Calculations on a neutral S vacancy defect (site 1 of 4) in MoS4Te4W3 in Pm (24-atom cell) with PBEsol yield a density of states within about 0.4 eV of the Fermi level of 0.335 states/eV per atom.
Calculations on AlRe3 in Cmcm with PBEsol yield a density of states within about 0.4 eV of the Fermi level of 0.643 states/eV per atom.